C (Fd-3m), +2% equibiaxial strain in (001), other strain components zero / GW (G₀W₀@PBE) / calculated minimum vertical band gap: 6.942 eV [measured: unstrained C (diamond, Fd-3m): smallest direct gap 7.4 eV (298 K)]
ordered MoS0.5Te1.5 (Imm2), -0.5% isotropic strain within the (010) plane / rev-vdW-DF2 / m_h* (harmonic average over directions): 0.905 m0 / strain energy E_s: 0.717 meV per atom / average of the two in-plane principal stresses (tension taken as positive): -0.870 GPa
HfCoSi (F-43m) / DFT (PBEsol) / net magnetization: 0.26 μB/atom
Bi2Te3, free-standing 2D crystal / PBEsol+D3(BJ) / ionization potential (IP): 5.31 eV